DFT results

DFT-PBEsol run on Co2Si [Pnma], randomly placed Si atoms on Co sites, 6.2 per 100 lattice sites, or 9% of the Co sites, begun with parallel moments finished: typical distance from Si to the nearest Si = 2.53 Å, typical distance from Si to the nearest Co = 2.25 Å, typical distance from Co to the nearest Co = 2.49 Å
DFT-PBEsol run on IrAl [Pm-3m], randomly placed Si atoms on Al sites, 6.1 per 100 lattice sites, or 12% of the Al sites (remark: a cell changed shape, which a film might not allow) finished: typical distance from Si to the nearest Si = 3.44 Å, typical distance from Si to the nearest Al = 2.91 Å, typical distance from Si to the nearest Ir = 2.51 Å, typical distance from Al to the nearest Al = 2.87 Å, typical distance from Al to the nearest Ir = 2.58 Å, typical distance from Ir to the nearest Ir = 2.88 Å